When ZrTiNTe₂ (space group #160) is calculated with PBE+D3(BJ), the V/N is 19.3 Å^3/atom.
When Al₄BSb₃As₂ (space group #8) is calculated with r2SCAN (remark: doubtful: it includes the strain energy of another functional's geometry), the E_mix (ref. Al₄BSb₅ and Al₄BAs₅, both Imm2) is 4.134 meV/atom.
When CdBiS2Br (space group C2/m) is calculated with HSE06@PBE, the computed energy band gap is 2.56 eV.
We ran PBEsol on the CrB-type calcium monosilicide(001) surface (3.9 Å thin film) and found that its surface energy per unit area is 0.97 J/m2.
When ordered Si₀.₅Ge₀.₂₅Sn₀.₂₅ (space group #115) ((001) biaxial strain, ε_∥ = +2.4%) is calculated with LDA, the a-axis lattice constant is 4.144 Å and the lattice parameter c is 5.626 Å.
When a sheet of ZrSSe (space group C2/m) (1 layer) is calculated with PBE+D3(BJ), the cleavage energy E_cl is 0.42 J/m2.
We ran revPBE on the IrSbTe(100) surface (space group #29) (9.6 Å thin film) (remark: doubtful: the gap is so narrow that the bands may be crossed or inverted) and found that its computed minimum direct band gap is 0.341 eV.
When MgCdZn4O6 (space group P3m1) is calculated with PBE (remark: doubtful: it includes the strain energy of another functional's geometry), the E_form is -1.51 eV/atom.
When Sn₃HfSe₈ (space group #10) is calculated with PBE, the average DOS within approximately ±0.4 eV of the Fermi level is 0.148 states/eV per atom.
We ran PBE on the (101) surface of MoN (space group I4/mmm) (11.0 Å film) and found that its average DOS within approximately ±0.2 eV of the Fermi level is 0.660 states/eV per atom.
When neutral V_Cu in AlInCu₂O₄ (space group #164) (32-atom host supercell, chemical potentials taken from the elemental phases) is calculated with PBEsol (remark: doubtful: it includes the strain energy of another functional's geometry), the defect formation enthalpy ΔH_f is 1.28 eV.
When HgGeO₃ (space group #155) is calculated with PBE, the a-axis lattice constant is 5.575 Å and the lattice parameter c is 13.67 Å.
When ordered Sn₀.₇₅Ge₀.₂₅ (space group #115) is calculated with SevenNet-l3i5 (machine-learned potential), the mixing enthalpy (reference states: Ge and Sn, both in space group Fd3̄m) is 24.33 meV/atom.
When a neutral Si vacancy (site 1 of 2) in Ge3Si3N8 (space group C2) (28-atom cell) is calculated with mBJ, the total spin magnetic moment of the cell is 4 Bohr magnetons and the maximum spin magnetic moment on a single atom is 0.590 Bohr magnetons.
When Ag_Si (6-fold site) in ordered Sn₀.₂₅Si₀.₇₅O₂ (space group #71) (1 in every 12 substituted) is calculated with PBE, the a-axis lattice constant is 5.730 Å, the b is 6.215 Å, the lattice parameter c is 6.370 Å, the average of the 6 shortest interatomic distances from the doping site is 2.050 Å and the relative variation of the volume per atom is 3.122 %.
When Pb substituting for Al in GaAlB4N6 (space group Cm) (1 in 6) is calculated with r2SCAN+rVV10 (remark: doubtful: it includes the strain energy of another functional's geometry), the substitution energy E_sub is 10.43 eV.
When Hg substituting for Al in AlB2P3 (space group Cmc21) (1 in 12) is calculated with PBE+D3 (remark: doubtful: it includes the strain energy of another functional's geometry), the substitution energy E_sub is 2.00 eV.
We ran vdW-DF-cx on the (001) surface of ZrTiO4 (space group P21) (10.1 Å film) and found that its IP is 4.21 eV.
We ran PBE on Ce_La (7-fold site) in orthorhombic lanthanum dititanate (space group #36) (1 in every 8 substituted) and found that its substitution energy E_sub is 0.34 eV.
When ordered Sn₀.₅Si₀.₅O₂ (space group #65) is calculated with HSE06@PBE, the computed minimum direct band gap is 3.661 eV.
When the (11-20) surface of CaAlAs (space group P3m1) (7.9 Å film) is calculated with PBEsol, the surface energy per unit area is 0.73 J/m2.
When Ge_Si (site 1 of 3) in ordered Hf₀.₂₅Ti₀.₇₅Si₂ (space group #21) (1 in every 16 substituted) is calculated with PW91 (remark: doubtful: it includes the strain energy of another functional's geometry), the substitution energy E_sub is 0.28 eV.
When a neutral As vacancy in CuPt-ordered Ga2PAs (space group R3m) (28-atom cell, from the pure elements) is calculated with LDA (remark: doubtful: it includes the strain energy of another functional's geometry), the defect formation enthalpy ΔH_f is 3.35 eV.
We ran PBE on CuCo (space group #10) and found that its average DOS within approximately ±0.2 eV of the Fermi level is 0.831 states/eV per atom, its spin polarization around the Fermi energy is -60.51 % and its maximum spin magnetic moment on a single atom is 1.564 Bohr magnetons.